Q: What does r²SCAN give for intermetallic NbMo [Cmmm, #65]?
A: The resistivity × MFP, worst axis is 7.07 ×10⁻¹⁶ Ω m².